We ran harmonic transition-state theory on RPBE//rev-vdW-DF2 on the reaction SiF2N(CH3)2* → SiFN(CH3)2* + F* on Si-terminated tetragonal MoSi2(112) and found that its log₁₀ of the forward rate constant k_f (s⁻¹) at 200 °C is 6.2, its log₁₀ of the forward rate constant k_f (s⁻¹) at 300 °C is 7.4 and its log₁₀ of the forward rate constant k_f (s⁻¹) at 400 °C is 8.2.
We ran harmonic transition-state theory on r2SCAN+rVV10//rev-vdW-DF2 on the fragmentation of surface-bound Ti(CH3CH(CH3)O) into adsorbed atomic titanium and adsorbed CH3CH(CH3)O on the aluminum-terminated Al3Ti(110) facet (remark: the same calculation in rev-vdW-DF2 missed its lab check on barriers; the program warned about an electronic state) and found that its log₁₀ of the forward rate constant k_f (s⁻¹) at 200 °C is 1.2, its log₁₀ of the forward rate constant k_f (s⁻¹) at 300 °C is 3.1, its log₁₀ of the forward rate constant k_f (s⁻¹) at 400 °C is 4.5 and its log10 of the reverse rate constant in s⁻¹ at 300 °C, per site at unit coverages is 9.7.